DFT results

Formula & Space group & System & Functional & Remark & Result \\
\hline
tetragonal MoSi₂(001) & - & 7.8 Å film & DFT (PBEsol) & - & mean nearest-neighbor separation 2.524 Å; vertical distance between the film's topmost and bottommost nuclei 6.270 Å; shortest interatomic distance d_min 2.508 Å \\
Si₅GeC₂Sn₂ & Imm2, No. 44 & - & DFT (PBEsol) & - & E_f 0.48 eV per atom \\
AgLiS & F4̄3m, No. 216 & - & SevenNet-0 (machine-learned potential) & - & V/N 18.5 A^3/atom \\
MoNbS₄ & Cm, No. 8 & two-dimensional crystal, 1 layer & PBE+D3(BJ) & - & N(E) within ~0.2 eV of EF 0.521 states/eV per atom \\
W₂NbTaS₈ & Cmm2, No. 35 & - & DFT (PBEsol) & - & N(E) within ~0.4 eV of EF 0.442 states/eV per atom \\
TiHfSi₈C₁₀ & Cm, No. 8 & - & DFT (PBEsol) & - & CBM effective mass 0.37 m_0 \\
NbTaSrBa₃O₉ & P3m1, No. 156 & - & DFT-LDA & doubtful: it includes the strain energy of another functional's geometry & E_f -3.30 eV per atom \\
Zr2SnPtS8 & C2/m & sheet, 2 layers & optB88-vdW & - & computed Eg (direct) 1.062 eV \\
ZrHfSeS₅ & Pm, No. 6 & - & PBE+D3(BJ) & - & lattice constant a 5.041 Å; lattice parameter b 3.616 Å; c-axis length 9.106 Å; theoretical density 5.131 g/cm^3; mean nearest-neighbor separation 2.385 Å; conventional-cell β 96.97 degrees \\
FeLiP(100) & P4/nmm, No. 129 & 5.5 Å film & DFT (PBEsol) & doubtful & mean nearest-neighbor separation 2.301 Å; vertical distance between the film's topmost and bottommost nuclei 3.726 Å; shortest interatomic distance d_min 2.136 Å \\
ordered MoS₁.₇₅Se₀.₂₅ & P3m1, No. 156 & Se_Mo⁰ (site 2 of 4), 48-atom cell & PBE+D3(BJ) & - & average displacement of first-nearest-neighbor atoms away from the defect site 0.073 Å; maximum change in position of a host atom 0.120 Å \\
NiAuO₂ & P4̄m2, No. 115 & Cl_O (next to 4 Ni), 25% Cl & DFT (PBEsol) & - & lattice constant a 3.136 Å; c-axis length 11.23 Å; mean dopant-site bond length (CN = 4) 2.252 Å; per-atom volume change ΔV/V0 17.05 % \\